DFT results

clean α-Al2O3(0001) surface, ordered monolayer of the carboxylic acid C8H8O2 (R-COOH → RCOO* + H*, R = benzyl, H* on a surface anion), molecules packed at 3.41 per nm², 2 to a cell by rev-vdW-DF2 => mean number of bonds to the surface 1 per molecule, mean bond length from the molecule's O to the surface's Al 1.83 Å
bare NiAl(110), ordered monolayer of the thiol C6HF5S (R-SH → RS* + ½ H2, R = pentafluorophenyl), 4.33 molecules per nm², 2 per cell by rev-vdW-DF2 => mean number of bonds to the surface 4 per molecule, mean bond length from the molecule's S to the surface's Ni 2.25 Å, mean bond length from the molecule's S to the surface's Al 2.55 Å
bare Pd(111), ordered monolayer of the phosphonic acid C6H7O3P (R-PO(OH)2 → RPO3H* + ½ H2, R = phenyl), 4.36 molecules per nm², 2 per cell by rev-vdW-DF2 (remark: r2SCAN+rVV10's magnetism here may be an artefact; without spin, though the layer may be magnetic) => mean number of bonds to the surface 2.5 per molecule, mean bond length from the molecule's O to the surface's Pd 2.23 Å
bare θ-TaN(0001), Ta termination, ordered monolayer of the carboxylic acid C7H6O2 (R-COOH → RCOO* + ½ H2, R = phenyl), molecules packed at 3.84 per nm², 2 to a cell by rev-vdW-DF2 (remark: a carboxylate has bent over, and binds through its carbon too; a ring has leant over, and binds through its carbons) => mean number of bonds to the surface 6 per molecule, mean bond length from the molecule's O to the surface's Ta 2.02 Å, mean bond length from the molecule's C to the surface's Ta 2.42 Å